Computed values

When ZnSiAs2 (R3m) (under 3 GPa) is calculated with DFT-PBEsol, the softest optical mode frequency at q = 0 (negative if unstable) is 57.29 cm⁻¹.